At the r²SCAN level, Al at the (11-22)[1-100] symmetric tilt grain boundary in hcp Ru (most stable site, one solute atom per 0.95 nm²) shows a nearest Ru neighbor distance of the Al solute of 2.63 Å, a Bader partial charge of the Al impurity atom of 1.96 e and a volume of the Voronoi polyhedron around the Al solute of 14.6 Å^3.